DFT results

HgYCsF6 [P312], +2% strain along [0001], no Poisson relaxation by r²SCAN -> static relative permittivity 6.9
Ga3In3S3TeSe2 [P31m] by HSE06+D3(BJ) -> mixing enthalpy with respect to P3m1 InGaSSe and P3m1 InGaSTe -0.550 meV atom⁻¹
CdCaOSe [P6_3mc] by r²SCAN -> static relative permittivity 11.7
AlCuIrMg [F-43m] by HSE06 (remark: without LO-TO splitting) -> maximum zone-center phonon frequency (no LO-TO splitting) 336 cm^-1
RhLi2CsCl6 [R-3], at 6 gigapascals by HSE06 (remark: without LO-TO splitting) -> maximum zone-center phonon frequency (no LO-TO splitting) 393 cm^-1
Zr3Mg [I4/mmm], (001)-plane biaxial strain: -1.5% by EAM (force field) -> elastic strain energy 2.918 meV atom⁻¹, mean in-plane normal stress in the tension-positive convention -1.407 GPa
Ti4Ru3Ag [Pmmm] by r²SCAN -> average volume per atom 15.0 A^3/atom
AlInS2 [C2/c] by PET-OMat-S (machine-learned potential) -> G_VRH 6.66 GPa, E_Hill 17.40 GPa, ν (Hill average) 0.307, longitudinal sound speed in the polycrystalline material 2.708 km s⁻¹, aggregate shear-wave velocity VS 1.429 km s⁻¹, Debye temperature (elastic) 160.1 K
Ga6CdZn2W3 [Fmmm] by r²SCAN -> density of states N(E) averaged over approximately EF ± 0.4 eV 0.126 states/eV per atom
SnRuBa2O6 [P4/mmm] by PBEsol (remark: without LO-TO splitting) -> maximum zone-center phonon frequency (no LO-TO splitting) 723 cm^-1
ZnBeO2 [I-42d], (100)-plane biaxial strain: +1% by HSE06 -> calculated band-gap energy 4.56 eV
Ti2NP [P6_3/mmc] by HSE06 (remark: without LO-TO splitting) -> maximum zone-center phonon frequency (no LO-TO splitting) 555 cm^-1
BaRh2Sb [R-3m] by r²SCAN -> lowest Γ-point phonon frequency excluding acoustic modes (imaginary reported as negative) 55.77 cm^-1, phonon-limited basal-plane resistivity at 300 K 23.48 μΩ-cm, phonon-limited electrical resistivity ρc at 300 K 188.7 μΩ-cm, electron-phonon coupling strength λ 0.330, electronic MFP λe (T = 300 K) 6.818 nm
Zn2Ag4CaSr5 [C2/m] by LDA -> density of states N(E) averaged over approximately EF ± 0.4 eV 0.754 states/eV per atom
Ni5SiAs [P4/mmm], +1% strain along [001], no Poisson relaxation by r²SCAN (remark: without LO-TO splitting) -> maximum zone-center phonon frequency (no LO-TO splitting) 322 cm^-1
GaIn5P6 [P-4m2] by AM05 (remark: doubtful: it includes the strain energy of another functional's geometry) -> formation energy -0.23 eV atom⁻¹
InCrHf2 [P4/mmm], uniaxial [100] strain of +2.4% by r2SCAN+rVV10 -> average volume per atom 18.9 A^3/atom
WRuAg2 [Cmcm] by HSE06 -> formation energy 0.59 eV atom⁻¹
Zn2KRbAs2 [P-3m1] by PBEsol -> formation energy -0.43 eV atom⁻¹
CuBaSi2 [R-3m] by HSE06 -> calculated band-gap energy 0.00 eV
1T-PtSe2 [P-3m1], on the lattice of CrSe2 by LDA -> calculated band-gap energy 0.00 eV; vs experiment: PtSe2 (1T, P-3m1): band gap = 0.62 eV (film, bilayer, scanning tunneling spectroscopy)
ScYO4 [Cm], (010)-plane biaxial strain: -1% by HSE06+BSE -> binding energy E_bind of the lowest momentum-direct exciton 1.198 eV, lowest optically allowed excitonic transition energy 4.344 eV, index of refraction at 589 nm (excitons included) 2.125
InMoTiC [P6_3mc] by PET-OMat-S (machine-learned potential) -> single-crystal elastic constant C44 92.88 GPa, ν (Hill average) 0.247, longitudinal sound speed in the polycrystalline material 5.760 km s⁻¹, aggregate shear-wave velocity VS 3.338 km s⁻¹, Debye temperature (elastic) 448.9 K
TaMo5 [Cmmm] by MS1 -> calculated band-gap energy 0.00 eV